{"formula": "hexagonal Ca3Ag3As2P", "sg": "P-62c", "xc": "AM05", "remark": "doubtful: it includes the strain energy of another functional's geometry", "energy relative to the P-62m order [meV/atom]": -2.686}
{"formula": "TaNbN2", "sg": "P-6m2", "xc": "PET-MAD-S 1.6 (machine-learned potential)", "energy relative to the P-62m order [meV/atom]": 2.584}